WTi2IrO8 (Cmm2), F on the O site (site 2 of 4), dopant: F, 3.12% by DFT (r2SCAN) → density of states within about 0.4 eV of the Fermi energy 0.295 states/eV per atom
Mg2YPd4Zn (R-3m), neutral Zn vacancy, 32-atom simulation cell by DFT (r2SCAN) → density of states within about 0.4 eV of the Fermi energy 0.407 states/eV per atom
Ti5Mo3Al4N4 (P3m1) by WC → density of states within about 0.4 eV of the Fermi energy 0.548 states/eV per atom
Ca2Zn7In (P-4m2), Ni on the Zn site (site 3 of 5), dopant: Ni, 14.3% by DFT (LDA) → density of states within about 0.4 eV of the Fermi energy 0.511 states/eV per atom
Ag2Cu (P4/mmm), neutral Ag-on-Cu antisite, 24-atom cell by r²SCAN+D3(BJ) → density of states within about 0.4 eV of the Fermi energy 0.255 states/eV per atom
Nb2B3 (Cmcm), Zr substituting for Nb (7-fold site), 12.5% Zr by rMS-RPBEl → density of states within about 0.4 eV of the Fermi energy 0.279 states/eV per atom
In2PSb (P-3m1) by r²SCAN+D3(BJ) → density of states within about 0.4 eV of the Fermi energy 0.378 states/eV per atom
Sc2Ge3S3Te3 (R3m) by DFT (LDA) → density of states within about 0.4 eV of the Fermi energy 0.276 states/eV per atom
MgLaZn2In (I-4m2), neutral Zn-on-Mg antisite, 25-atom cell by hybrid DFT (HSE06) → density of states within about 0.4 eV of the Fermi energy 0.431 states/eV per atom
TiWRu3Co3 (P-4m2) by MGGAC → density of states within about 0.4 eV of the Fermi energy 0.995 states/eV per atom
Zr2Pd3Te10 (P-1), neutral Pd on the Te site (site 1 of 5), 30-atom simulation cell by DFT (LDA) → density of states within about 0.4 eV of the Fermi energy 0.471 states/eV per atom
YPdAs2 (C2/m), Au on the Pd site, substituted fraction x = 1/8 by HSE03 (remark: doubtful: the cells may differ in a second way, such as a distortion that only some of them made, so their differences needn't come from the stated change) → density of states within about 0.4 eV of the Fermi energy 0.462 states/eV per atom
VCo3 (Pm-3m), Fe on the vanadium site, substituted fraction x = 1/8 by BLYP → density of states within about 0.4 eV of the Fermi energy 1.182 states/eV per atom, spin polarization around the Fermi energy 5.55 %, net magnetic moment of the simulation cell (spin only) 4.692 μB, largest on-site spin moment 2.595 μB
CuTi4InSe8 (I-4m2), neutral Se vacancy (next to 1 Cu and 3 Ti), 28-atom simulation cell by r²SCAN+rVV10 → density of states within about 0.4 eV of the Fermi energy 0.327 states/eV per atom, spin polarization around the Fermi energy 78.03 %, net magnetic moment of the simulation cell (spin only) 7.877 μB, largest on-site spin moment 0.927 μB
Co3Pd2Ni3 (P3m1), Ag on the Ni site (site 3 of 3), dopant: Ag, 8.33% by DFT (r2SCAN) → density of states within about 0.4 eV of the Fermi energy 1.013 states/eV per atom, spin polarization around the Fermi energy -71.80 %, net magnetic moment of the simulation cell (spin only) 33.47 μB, largest on-site spin moment 2.049 μB
Ti3VGeSi7 (P2) by optB88-vdW → density of states within about 0.4 eV of the Fermi energy 0.348 states/eV per atom
CaMg4Ag2 (P42/mnm) by hybrid DFT (HSE06) → density of states within about 0.4 eV of the Fermi energy 0.330 states/eV per atom
Sn2AsTe (P-3m1), neutral Sn-on-As antisite (site 1 of 2), 36-atom cell by HSE12 → density of states within about 0.4 eV of the Fermi energy 0.341 states/eV per atom
Sc8Bi3AsTe4 (R-3m) by DFT (PBEsol) → density of states within about 0.4 eV of the Fermi energy 0.512 states/eV per atom
Ta3Cu2 (I4/mmm) by DFT (LDA) → density of states within about 0.4 eV of the Fermi energy 0.563 states/eV per atom
NiAs-type SnCu (P63/mmc), Mo on the Sn site, substituted fraction x = 1/16 by DFT (PBEsol) → density of states within about 0.4 eV of the Fermi energy 0.412 states/eV per atom, spin polarization around the Fermi energy -0.30 %, net magnetic moment of the simulation cell (spin only) 1.576 μB, largest on-site spin moment 1.127 μB
Ca2CoNiN2 (Pmmm), neutral He interstitial, 24-atom cell by DFT (r2SCAN) (remark: doubtful: the cells may be in different spin or electronic states, so their differences needn't come from the stated change) → density of states within about 0.4 eV of the Fermi energy 0.456 states/eV per atom
Nb3Mo3AgAl (R3), Re on the Mo site, dopant: Re, 16.7% by optB88-vdW → density of states within about 0.4 eV of the Fermi energy 0.979 states/eV per atom
IrCuAl2 (Fm-3m), Pb on the Al site, substituted fraction x = 1/16 by AM05 → density of states within about 0.4 eV of the Fermi energy 0.378 states/eV per atom